Simulation summary

Calculations on Fm-3m LiH(100) on R-3m LiCoO2(0001), fit 3 with r2SCAN+rVV10 with HSE06 band edges yield a valence-band edge of LiH above that of LiCoO2 of 1.39 eV and a conduction-band edge of LiH above that of LiCoO2 of 1.10 eV.
Calculations on RaLaFe2O5 [P4/mmm] with r2SCAN+U yield a modulus of rigidity (G) of 70 GPa and an E of 179 GPa.
With r2SCAN+rVV10 with HSE06 band edges, we obtain for Im-3m Mo(100) on P42/nmc ZrO2(001), fit 2 (remark: this method failed a lab check: a barrier's change between two metals on one substrate) an n-type Schottky barrier height of 1.24 eV and a p-type Schottky barrier height of 4.45 eV.
Calculations on tetragonal Cr5B3(101) deposited on tetragonal AlGaAs2(112) [zincblende (110)] with r2SCAN+rVV10 yield a minimum interfacial distance of 2.05 Å and an interface dipole barrier of 0.259 eV.
Calculations on tetragonal MoSi2(101)/rhombohedral Al2O3(0001) with r2SCAN+rVV10 with HSE06 band edges (remark: this method failed a lab check: a barrier's change between two metals on one substrate) yield an n-type Schottky barrier height of 4.42 eV and a p-type Schottky barrier height of 3.78 eV.
Calculations on the junction between Ge and Si on Si0.25Ge0.75(001) with HSE06 + SOC yield a conduction-band edge of Si above that of Ge of -0.727 eV, a valence-band edge of Ge above that of Si of 0.651 eV, a computed energy gap of Ge of 0.704 eV and a computed energy gap of Si of 0.627 eV. As measured, the interface of Ge with Si has a valence band offset of 0.22 eV (in size, strained Si on Ge(001), XPS). As measured, the interface of Si with Ge has a conduction band offset of 0.24 eV (in size, 298 K, n-Ge on p-Si heterojunction, capacitance-voltage).
Calculations on cubic TaIr3(100) deposited on cubic Fe(100) with r2SCAN+rVV10 yield an ideal work of separation of 6.29 J/m2, a minimum interfacial distance of 2.57 Å and a CPD of 1.30 eV.
Calculations on Hg0.4375Mg0.5625Se/Zn0.5Cd0.5Se0.5Te0.5 on ZnTe(001) with HSE06 + SOC yield a conduction-band edge of Zn0.5Cd0.5Se0.5Te0.5 above that of Hg0.4375Mg0.5625Se of 0.504 eV, a valence-band edge of Hg0.4375Mg0.5625Se above that of Zn0.5Cd0.5Se0.5Te0.5 of -0.571 eV, a computed energy gap of Hg0.4375Mg0.5625Se of 1.54 eV and a computed energy gap of Zn0.5Cd0.5Se0.5Te0.5 of 1.47 eV.
With r2SCAN+rVV10, we obtain for trigonal ZrTe2(0001) deposited on rhombohedral Al2O3(01-12), fit 2 (remark: this method failed a lab check: work of separation) an ideal work of separation of 0.390 J/m2.
With r2SCAN+rVV10 with HSE06 band edges, we obtain for tetragonal HfSiS(001)/cubic LiCl(100), fit 2 (remark: this method failed a lab check: a barrier's change between two metals on one substrate) an n-type Schottky barrier height of 4.74 eV and a p-type Schottky barrier height of 3.15 eV.
With r2SCAN+rVV10 with HSE06 band edges, we obtain for cubic CaSe(100)/cubic InP(100) a valence-band edge of CaSe above that of InP of -0.899 eV and a conduction-band edge of CaSe above that of InP of 0.566 eV.
With HSE06, we obtain for MgV3O4 [I4/mmm] a computed electronic band gap of 2.9 eV.